DFT results

At the r2SCAN meta-GGA level, AuF₄ [Fdd2, no. 43] shows a maximum phonon wavenumber of 645 cm^-1, a maximum longitudinal phonon frequency at the Gamma point of 645 cm^-1, an average phonon wavenumber of 272 cm^-1, a θD (from mean phonon frequency) of 521 K, a largest phonon DOS gap of 139 cm^-1 and a zero-point energy of 50.5 meV per atom.